Computed values

compound  space group  case  functional  remark  result
amorphous Si3N4 with 4.3 NH2 and 4.3 NH per nm², carrying the product of N-H* + Mo(NMe2)4 → N-Mo(NMe2)3* + HNMe2  -  H2 adsorbed, in-plane cell area 1.16 nm²  ωB97M-V//r2SCAN+rVV10  not checked against measurements; one patch of a glass that a learned potential made; the reference surface relaxed to a lower form; the slab has a lower form  molecular adsorption energy (negative if bound) 0.05 eV
wurtzite AlN alloyed with Ca at 8.33% of the metal sites and O at 8.33% of the non-metal sites  -  stress-free, Al₄₄Ca₄N₄₄O₄ SQS supercell, one configuration  r2SCAN+rVV10  -  effective coordination number of Al 4.0; mean bond length of Al 1.890 Å; effective coordination number of Ca 4.1; mean bond length of Ca 2.226 Å; effective coordination number of N 3.8; mean bond length of N 1.896 Å
polar o-ZrO₂ co-doped on the cation sublattice with Ga (12.5%) and Ta (12.5%)  -  stress-free, Zr₂₄Ga₄Ta₄O₆₄ SQS supercell, one configuration  DFT-LDA  not checked against measurements  theoretical band gap (counting any defect levels) 3.47 eV
W_6/hydroxylated α-Al₂O₃(0001) with 15.3 μ-OH per nm²  -  lowest-energy isomer identified, without surface reaction  HSE06+D3(BJ)//r2SCAN+rVV10  the same calculation in r2SCAN+rVV10 missed its lab check; rests on an intact structure that is metastable against reacting with the surface; the program warned about an electronic state  binding energy per atom against isolated adatoms (positive if bound) 3.50 eV; binding energy per atom against free atoms (positive if bound) 4.60 eV; energy to split into adsorbed clusters of 4 and 2 atoms 6.32 eV
(Mg, Hf) co-doped layered hexagonal GaN with 4.17% Mg and 4.17% Hf on the cation sites, layers held flat  -  stress-free, Ga₄₄Mg₂Hf₂N₄₈ SQS supercell, one configuration  r2SCAN+rVV10  -  effective coordination number of N 3.6; mean bond length of N 1.955 Å
α-gallium oxide  -  La at the Ga position, Δμi = 0 for all elements, relative to the elemental phases  HSE06 hybrid DFT  a hybrid suits this metal reservoir poorly; not checked against measurements  formation energy with Fermi level in mid gap -1.58 eV; most stable charge with Fermi level in mid gap 0.00 e; formation energy with Fermi level at valence band top (charge +3) -3.11 eV; formation energy with Fermi level at valence band top (charge +1) -2.24 eV; formation energy with Fermi level at valence band top (charge 0) -1.58 eV
Hg–Bi pair (neutral atoms, isolated)  -  putative electronic ground state  scalar-relativistic r2SCAN  -  highest occupied orbital energy (1 Å apart) -1.97 eV; highest occupied orbital energy (1.1 Å apart) -4.15 eV; highest occupied orbital energy (1.2 Å apart) -6.24 eV; highest occupied orbital energy (1.3 Å apart) -5.82 eV; highest occupied orbital energy (1.4 Å apart) -5.47 eV; highest occupied orbital energy (1.5 Å apart) -5.19 eV
diamond-cubic Ge  Fd-3m  N on Ge's site next to interstitial O, at the measured lattice, charge -1, atom: N with 3 Ge at 1.90 to 1.95 Å, part of the defect  r2SCAN meta-GGA  -  Bader charge of N (ground state) -1.41 e
amorphous HfO2 with 6.7 OH per nm²  -  surface Hf atom (bonded to 7 O, and to O of the adsorbate; 3.7 Å below the adsorbate-free surface's top heavy atom) beside reacted HCOOH (split into CHO2 (on Hf) and H (on O)), coverage 0.84 per nm²  r2SCAN ΔSCF on r2SCAN+rVV10 geometries  its lab check passed, but had no case like this; one small patch, and a learned potential made the glass; its calibration, in a metal, may not carry over; other products may be lower; less sure for a transition metal in a compound  core-level Hf 4f7/2 binding energy (from the vacuum level of the adsorbate-free surface, calibrated to one measured line) 20.96 eV
vacancy-compensated Y-doped Pca2₁ ZrO₂, Y on 6.25% of cation sites and vacancies on 1.56% of O sites  -  film orientation (001), -1% biaxial strain, Zr₃₀Y₂O₆₃ simulation cell, one quasi-random structure  r2SCAN+rVV10  -  mean Bader charge of Y 2.23 e; mean Bader charge of Zr 2.69 e; mean Bader charge of O -1.35 e
O vacancy at the 180° domain boundary on the (100) plane in polar Pca2₁ Hf₀.₅Zr₀.₅O₂  -  DW with no tetragonal-mode reversal or polar-layer shift, alternating (001) cation planes, charge state 0, 3-coordinate O site at (0.25, 0.75, 0.25) of the nonpolar parent, 51 Å² of DW per defect, DW migration with O kept inside its cation tetrahedron  HSE06 on r2SCAN+rVV10 geometries  not checked against measurements; depends on the cell's width  barrier for the same area of wall without the defect 0.297 eV
(2×1) Si(100) with F on every dimer atom, one each  -  etch step (*Si)2(*SiF)Si• + HBr(g) → (*Si)2(*SiF)SiBr + H(g) (the dangling bond taking Br from HBr), 1.18 nm² slab cell  HSE06-D3(BJ)//r2SCAN+rVV10 with a ωB97M-V cluster correction  r2SCAN+rVV10 missed its lab check on barriers; semilocal DFT tends to lower or remove radicals' barriers  activation barrier (from the adsorbed state) 0.84 eV; transition-state energy (relative to the separated reactants) 0.53 eV; reverse barrier (from the adsorbed products) 0.26 eV; overall barrier (largest rise from any state to a later one, desorption included) 0.84 eV
non-crystalline InGaZnO₄  -  O atom (bonded to 1 In, 1 Ga and 1 Zn; 3.98 Å from the defect) at an O vacancy holding one H (charge -1; as H on metal; the missing O was bonded to 2 In and 1 Zn; nearest metals In at 2.0 Å, In at 2.1 Å, Zn at 2.4 Å, Ga at 2.8 Å and Ga at 2.9 Å)  HSE06 on r2SCAN geometries  such values missed their lab check; a learned potential made the glass; metals trap two of the electrons, and in HSE06 such forms are almost never as stable as charge +1  quadrupole coupling C_Q of ¹⁷O 4.50 MHz
Zr(NEtMe)4 adsorbed on bare W(110)  -  not dissociated, surface concentration 0.67E14 cm-2  r2SCAN+rVV10  -  net Bader charge on the adsorbate -0.39 e; work function change on adsorption -1.72 eV
bare TiN(100)  -  ordered monolayer of the thiol C18H38S (R-SH → RS* + ½ H2, R = octadecyl)  rev-vdW-DF2  this kind of calculation missed its lab check  packing density with the lowest energy per molecule (out of 3.2, 3.74 and 4.48) 4.48 molecules/nm²
gas-phase reaction SiCl3(CH2CH2CH3) + Si(O)(OSiH3)3 → SiCl3(CH2CHCH3) + Si(OH)(OSiH3)3  -  second reactant: a molecular model of a non-bridging oxygen, which is an Si-O radical; surface modeled: silica  ωB97X-D3(BJ)  -  C-H distance (reacting bond in the first reactant) 1.10 Å; C-H Mayer bond order (reacting bond in the first reactant) 0.95; Hirshfeld charge on the C at the reaction site in the first reactant -0.07 e
wurtzite AlN doped with 16.7% Lu on the cation sites  -  (0001) thin film, in-plane biaxial strain -3%, one Al₄₀Lu₈N₄₈ quasirandom supercell, homogeneous ferroelectric switching along the path through the planar h-BN-like configuration  HSE06 on r2SCAN+rVV10 geometries  not checked against measurements  switching barrier 614.5 meV per formula unit
copper dialuminide (CuAl₂)  I4/mcm, no. 140  V_Al–C complex, C coordinated by 4 Al  r2SCAN meta-GGA  -  shortest C-Al distance 1.92 Å; distance of C from the nearest ideal Al site (an occupied one) 1.60 Å; distance of C from the nearest vacated Al site 2.9 Å
SiF3N(CH3)2 adsorbed on Mo/Si-terminated tetragonal MoSi2(110)  -  -  optB88-vdW//rev-vdW-DF2  the same calculation in rev-vdW-DF2 missed its lab check on binding energies  harmonic free energy of adsorption at 10 Pa (200 °C) 0.60 eV; harmonic free energy of adsorption at 10 Pa (300 °C) 0.89 eV; harmonic free energy of adsorption at 10 Pa (400 °C) 1.17 eV
silver (Ag)  Fm3̄m, no. 225  (7 7 1̄)-oriented surface, non-reconstructed, misoriented from the (110) plane  RPBE on rescaled PBEsol geometries  not checked against measurements  surface energy 0.65 J/m2
cyclo[BBB] surface species on rhodium (111)  -  -  r2SCAN+rVV10//rev-vdW-DF2  the same calculation in rev-vdW-DF2 missed its lab check; some starts fell apart, so it may be short-lived; the slab's lower magnetic state isn't used  formation energy (against BH3(g) and H2(g)) -3.21 eV
(Gd, Nb) co-doped monoclinic Hf₀.₅Zr₀.₅O₂ (P21/c) with 12.5% Gd and 12.5% Nb on the cation sites  -  stress-free, Hf₁₂Zr₁₂Gd₄Nb₄O₆₄ SQS supercell, one configuration  r2SCAN+rVV10  -  effective coordination number of Nb 6.3; mean bond length of Nb 2.042 Å; effective coordination number of O 3.3; mean bond length of O 2.133 Å
an extra Ir atom in amorphous W2N  -  relaxed from the largest voids, mean over sites  r2SCAN meta-GGA  a learned potential made the glass  Bader charge of Ir (at rest) -0.83 e; Bader volume of Ir (at rest) 18.5 Å³; magnetic moment of Ir (at rest) 0.0 μB; distance from Ir to its nearest atom (at rest) 2.31 Å
N vacancy near the interface of SiO₂ on Si₃N₄  -  site in the amorphous Si₃N₄ film, 3.1 Å off interface 1, CN = 3 (Si)  HSE06 hybrid DFT  one site in one model  net spin moment (charge state -1) 0.00 μB; shortest distance across the vacancy, Si-Si (charge state -1) 2.73 Å